| Formula | Symmetry | Method | Result |
|---|---|---|---|
| orthorhombic Br$_7$KPb$_2$Tl$_2$ | Imm2 | r2SCAN+rVV10 | K 3p orbital occupancy per atom 6.0; occupied K 3p band center relative to the valence band maximum -12.81 eV; Tl 6s orbital occupancy per atom 2.0; occupied Tl 6s band center relative to the valence band maximum -3.91 eV; Tl 6p orbital occupancy per atom 0.8; Pb 6s orbital occupancy per atom 2.0 |
| tetragonal Mg$_5$Pt$_4$Zn$_4$ | I4/m | r2SCAN meta-GGA | ω$_p$ 5.14 eV; root-mean-square Fermi velocity 8.13 ×10⁵ m/s; product of electrical resistivity ρ and carrier mean free path λ 16.4 ×10⁻¹⁶ Ω m²; minimum plasma frequency 4.66 eV; maximum plasma frequency 5.98 eV; figure of merit ρλ along the optimal transport axis 12.3 ×10⁻¹⁶ Ω m² |
| triclinic C$_{10}$H$_9$IO$_2$S | P$\bar{1}$ | r2SCAN+rVV10 | S-site V$_{zz}$ -20.3 ×10²¹ V/m²; η$_Q$(S) 0.21; magnitude of e²qQ/h at the S site 34.0 MHz; S NQR frequency ν$_{NQR}$ (highest line) 17.1 MHz; I-site V$_{zz}$ 111 ×10²¹ V/m²; η$_Q$(I) 0.05 |
| tetragonal Rh$_6$VZn | P4/mmm | r2SCAN meta-GGA | second-order elastic constant C$_{11}$ 356 GPa; second-order elastic constant C$_{12}$ 199 GPa; second-order elastic constant C$_{13}$ 198 GPa; second-order elastic constant C$_{33}$ 342 GPa; second-order elastic constant C$_{44}$ 144 GPa; second-order elastic constant C$_{66}$ 168 GPa |
| tetragonal AuBa$_2$NRu | P4/mmm | r2SCAN+rVV10 | interband part of Im ε(ω) at a photon energy of 3 eV 6.8; interband part of Im ε(ω) at a photon energy of 5 eV 5.3 |
| rhombohedral ordered CaMg$_{0.5}$Zn$_{1.5}$ | R$\bar{3}$m | r2SCAN meta-GGA | Ca-site V$_{zz}$ 0.56 ×10²¹ V/m²; η$_Q$(Ca) 0.00; magnitude of e²qQ/h at the Ca site 0.553 MHz; Ca NQR frequency ν$_{NQR}$ (highest line) 0.118 MHz; Mg-site V$_{zz}$ -0.22 ×10²¹ V/m²; η$_Q$(Mg) 0.00 |
| orthorhombic Cu$_6$Ga$_6$Hf | Immm | r2SCAN meta-GGA | unscreened Drude plasma energy 5.22 eV; lowest bare plasma energy over all polarisations 5.08 eV; lowest plasmon frequency 15.32 eV; Q$_{LSP}$ (−ε′/ε″) at 633 nm 0.06; fraction of incident sunlight absorbed by an opaque specimen 37 %; visible light transmission (VLT) through a 10 nm film 19 % |
| orthorhombic Al$_5$P$_3$Se$_3$ | Pmm2 | r2SCAN meta-GGA | rate of change of the band gap with pressure -25.7 meV/GPa; computed change in band gap per unit volumetric strain 1.55 eV; computed a$_V$ (lowest direct gap) 2.20 eV; bulk modulus B 60.5 GPa |